Simulation summary

formula; method; remark; ΔE of reaction with adsorbates at infinite separation [eV]
surface reaction HCN_ads → CN_ads + H_ads on single-crystal Ni(111); RPBE//rev-vdW-DF2; not checked against measurements; 0.09